Calculated properties

compound & symmetry & system & theory & remark & result \\
\hline
CH3 adsorbed on Si-terminated MnP-type RhSi(011) (axes b < a < c) precovered with 8.8 CH3 per nm² & - & 1.58 nm² of surface per periodic cell & optB88-vdW//rev-vdW-DF2 & the same calculation in rev-vdW-DF2 missed its lab check on clean surfaces; the layer rearranges into a lower form than its reference; the search may have missed a lower arrangement of the layer & adsorbate binding energy (negative = attractive) -1.34 eV; change in adsorption energy relative to the clean surface (positive = weaker binding) 1.29 eV \\
amorphous InGaZnO4 (cooled at 3 K/ps) & - & O atom (bonded to 1 In and 2 Ga; 3.66 Å from the defect) at an O vacancy (charge +2; the missing O was bonded to 2 In and 2 Zn; nearest metals Zn at 2.1 Å, In at 2.2 Å, In at 2.3 Å, Zn at 2.5 Å and Ga at 2.7 Å) & DFT-r2SCAN & such values missed their lab check; a learned potential made the glass; includes a lasting rearrangement of the glass & ¹⁷O NMR quadrupolar coupling parameter C_Q 5.23 MHz; asymmetry η_Q of the quadrupole coupling tensor 0.44 \\
gas-phase oxidative-addition pathway from PtCl₂(CO) + SiHCl₃ to PtH(SiCl₃)Cl₂(CO) & - & - & ωB97X-D3(BJ) & a species has a lower, rearranged form & net atomic charge of Pt in the product from Hirshfeld population analysis 0.35 e \\
uncoated rutile-phase SnO₂(110) & - & ordered monolayer of the amine C10H6F17N (R-NH2 → RNH2*, R = 1H,1H,2H,2H-perfluorodecyl) & r2SCAN+rVV10 on rev-vdW-DF2 geometries & not checked against measurements; sensitive to the slab's thickness; a small difference, which magnifies errors & ΔE_rxn per additional molecule for a coverage change from 1.86 to 2.33 nm⁻² (exothermic if negative) -3.2 eV; ΔE_rxn per additional molecule for a coverage change from 2.33 to 3.11 nm⁻² (exothermic if negative) -2.1 eV \\
Au_i in amorphous HfO₂ & - & charge 0 e, most stable site in each amorphous cell, cell-averaged & HSE06 on r2SCAN geometries & not checked against measurements; a learned potential made the glass & solution energy relative to a free Au atom 0.21 eV \\
zircon (ZrSiO₄) & - & vacancy-F pair (VSi–FO), charge 0, spin 1/2, about Cs symmetry, nucleus: Zr with 8 O at 2.14 to 2.20 Å, 2.16 Å from the atom with the most spin & DD-PBE0 on HSE06 geometries & - & quadrupolar coupling constant of ⁹¹Zr 1.33 MHz; atomic spin population (Voronoi partitioning) -0.017 electrons \\
reaction Ti(N(CH3)2)4* → Ti(N(CH3)2)3* + N(CH3)2* on Si/Ti-terminated C54-TiSi2(131) (axes a < b < c) & - & - & RPBE//rev-vdW-DF2 & this method puts whole depositions too far uphill & ΔE_rxn (species adsorbed separately) -2.05 eV \\
V2N & P-31m & Sb migration by the vacancy mechanism, on V's site, paired with a vacancy of V & PBEsol on r2SCAN geometries & not checked against measurements; the host rearranges differently round the pair and the lone vacancy & vacancy–solute binding energy, positive for attraction 2.13 eV \\
(2×2)-O_hcp/Ru(0001) at θ_O = 0.25 & - & surface Ru atom (bonded to 9 Ru, and to Cl of the adsorbate; 1.2 Å below the adsorbate-free surface's top heavy atom) beside intact adsorbed SiMeCl3, at a coverage of 0.99/nm² & r2SCAN on r2SCAN+rVV10 geometries & at best metastable, as a reacted form is lower & Bader charge on Ru in the ground state 0.06 e; Q_Bader of Ru (final state, incl. core-hole charge) -0.23 e \\
4H-SiC & P63mc & Pd on Si's site, 4H polytype, hexagonal (h) Si site, charge +2 & DFT-HSE06 & from a small supercell, whose images affect the defect strongly & palladium–carbon distance for the 3 closest carbon neighbors 2.00 Å; Pd–C bond-stretching force constant (3 nearest C neighbours) 7.7 eV/Å²; distance between Pd and its 4th closest C neighbour 2.02 Å; Pd–C stretching force constant for the 4th nearest C atom 7.3 eV/Å² \\
Mg on Ga's site with added H near the interface of pseudomorphic Al0.25Ga0.75N on GaN(0001) & - & 4.0 Å into the Al0.25Ga0.75N from interface 1, the Ga face, (0001), of GaN against Al0.25Ga0.75N & DFT-r2SCAN & one site in one model; not checked against measurements & binding energy (positive if bound) relative to interstitial H 5.0 Å into the Al0.25Ga0.75N (Fermi level at the VBM of GaN) 0.98 eV; binding energy (positive if bound) relative to interstitial H 5.0 Å into the Al0.25Ga0.75N (Fermi level at mid-gap of GaN) 0.98 eV; binding energy (positive if bound) relative to interstitial H 5.0 Å into the Al0.25Ga0.75N (Fermi level at the CBM of GaN) 0.69 eV \\
reaction H2* → 2 H* on Si-terminated Mo3Si(110) precovered with 17.7 H per nm² & - & 1.35 nm² of surface per periodic cell & harmonic transition-state theory on rev-vdW-DF2 & this method missed its lab check on clean surfaces' barriers; the layer rearranges into a higher form than its reference, and a lower one may exist; the search may have missed a lower arrangement of the layer & log10 of the reactive sticking coefficient at 300 °C, neglecting site blocking by the layer -4.8 \\
vanadium-doped SiGe (F-43m) with a dopant concentration of 3.7×10²⁰ atoms/cm³ (1.56% of the germanium replaced) & - & neutral dopants arranged periodically in an ordered alloy, fixed undoped r2SCAN cell, without spin-orbit interaction & TASK on r2SCAN geometries & the same calculation in HSE06 missed its lab check & rigid-band m*_opt of the dopant-free host at matched hole concentration 0.273 m_0; unscreened plasma frequency ħω_p (rigid-band model of the undoped host, same hole density) 1.36 eV \\
hydroxyl-terminated beta-Ga₂O₃ (010) surface carrying 5.8 OH/nm² at terminal sites and 5.8 OH/nm² at bridging sites & - & Ga atom (in C2H6GaO3; bonded to O and C, and to 2 O of the surface) of the adsorbed product of the step O-GaMe2* + O3 → O-GaMe(OOOMe)* (earlier: GaMe3 binds at O-H and loses Me as CH4), at a coverage of 0.73/nm² & HSE06 ΔSCF on r2SCAN+rVV10 geometries & not checked against measurements; the product may have lower forms & Ga 2p3/2 BE shift vs. Ga with 3 C neighbors in gaseous Me3Ga -0.06 eV \\
Cl/Al(100) at a coverage of 3.1 atoms/nm² & - & recoil ejection of AlCl from the surface, kick along the outward normal to the group fragment of 1 Al and 1 Cl as a whole with ligands that it shared with its neighbours, which has 6 Al-Al and 1 Cl-Al bonds to the surface and whose Al lies 3.98 Å below the highest atom, 1.27 nm² cell at 0 K, one trajectory after a recoil of 4.351 eV & r2SCAN molecular dynamics & - & potential energy change at 159.24 fs 3.21 eV; potential energy change at 202.1 fs 2.80 eV; potential energy change at 252.74 fs 3.03 eV; potential energy change at 307.28 fs 3.13 eV; potential energy change at 357.93 fs 2.85 eV \\
complex of Cl with a Ge dangling bond (three Ge neighbors) in the vicinity of the Ge(001)/HfO₂ interface & - & in the germanium, 0.4 Å away from interface 1 with HfO₂, top (001) face & HISS & one site in one model; shallow levels aren't counted; a lower structure may be missing & thermodynamically stable charge state across the entire band gap of Ge 0.00 e \\
RhAl & Pm3̄m, No. 221 & Ti atom occupying a Rh lattice site (TiRh), chemical potentials bounded by the elemental phases or spontaneous vacancy formation, competing compounds not considered & optB86b-vdW on r2SCAN geometries & not checked against measurements & Ti impurity formation energy in the Rh-rich limit, referenced to bulk Ti 2.13 eV; Ti impurity formation energy in the Al-rich limit, referenced to bulk Ti 0.40 eV \\
gaseous InMe(dmae) & - & name: (2-dimethylaminoethoxo)(methyl)indium & binary-encounter-Bethe (BEB) theory on G0W0 levels//ωB97X-D3(BJ) & not checked against measurements & electron-impact ionization rate constant (Maxwellian EEDF, T_e = 2 eV) 1.2e-15 m³/s; electron-impact ionization rate constant (Maxwellian EEDF, T_e = 3 eV) 6.7e-15 m³/s; electron-impact ionization rate constant (Maxwellian EEDF, T_e = 5 eV) 3.6e-14 m³/s; electron-impact ionization rate constant (Maxwellian EEDF, T_e = 10 eV) 1.7e-13 m³/s \\
α-cristobalite SiO2(101) with 4.9 single silanols per nm² & - & band of the symmetric C-H stretch of CH3 bonded to N (4 modes per cell) at the reacting site after the step O-SiMe3* + SiH(NMe2)3 → O-SiH(NMe2)2* + SiMe3(NMe2) (earlier: SiMe3(NMe2) binds at O-H and loses NMe2 as HNMe2), 1.6 nm² cell & r2SCAN+rVV10 & the product may have lower forms & ⟨d⟩ of the stretching bonds 1.098 Å; k_∥ (Cartesian, interatomic, along the bond) 28.3 eV/Å² \\
the reaction Mo(acac)3* → Mo(acac)2* + acac* on Mo(110) precovered with 1.1 acac per nm² & - & 1.75 nm² cell, acac: acetylacetonate & harmonic transition-state theory on r2SCAN+rVV10//rev-vdW-DF2 & the same calculation in rev-vdW-DF2 missed its lab check on clean surfaces' barriers; the barrier may be far too high, as the path may not begin at the reactant's lowest pose; the layer rearranges into a higher form than its reference, and a lower one may exist; close to its periodic image, so may depend on the cell's size; the search may have missed a lower arrangement of the layer; no saddle, and the path may rise further; may be too fast, as any rise to the separated fragments isn't counted & log10 of the reactive sticking coefficient at 300 °C, neglecting site blocking by the layer 0.0 \\
2H-WSe₂ & - & Ti atom occupying a W lattice site (TiW), total magnetic moment 0 μB for q = 0 and 1 μB for q = -1 & DFT-HSE06 & the spin is unsure; such values missed their lab check & Franck–Condon relaxation energy in charge state 0 after a vertical transition from charge state -1 0.02 eV; Huang–Rhys factor on the q = 0 potential energy surface, starting from the q = -1 structure 1.5; energy of the effective phonon mode at charge 0, 1D configuration coordinate for the 0/-1 transition 14 meV; Franck–Condon relaxation energy in charge state -1 after a vertical transition from charge state 0 0.02 eV; Huang–Rhys factor on the q = -1 potential energy surface, starting from the q = 0 structure 1.1; energy of the effective phonon mode at charge -1, 1D configuration coordinate for the 0/-1 transition 13 meV \\
pristine Ag(111) & - & ordered monolayer of the carboxylic acid C8H8O2 (R-COOH → RCOO* + ½ H2, R = benzyl), 4.63 molecules per square nanometre, with 2 in the computational cell & rev-vdW-DF2 & this kind of calculation missed its lab check; such changes were mostly too negative & work function change upon coating -0.20 eV \\
InGaZnO4 (R3m) with P on 11.1% of the Zn sites (1.4×10²¹ cm⁻³) & - & crystal with Ga and Zn in separate layers, periodic array of neutral dopants, at the undoped r2SCAN lattice, site symmetry m, no spin-orbit coupling & TASK on r2SCAN geometries & not checked against measurements; the host is distorted throughout the cell; another form is close in energy, and other methods may prefer it & E_F relative to the CB edge (undoped host, rigid bands, equal number of added electrons) 1.249 eV; D(E_F) for rigid bands of the pure host at matched electron density 2.1e+21 per eV per cm³ \\
Ag on Mo's site in free-standing monolayer 2H-MoTe2 & - & - & DFT-HSE06 & the spin is unsure; may be a broken-symmetry spin state; such sites, shapes and spins missed their lab check & spin magnetic moment per supercell, charge state -1 4 μB; spin magnetic moment per supercell, charge state -2 3 μB \\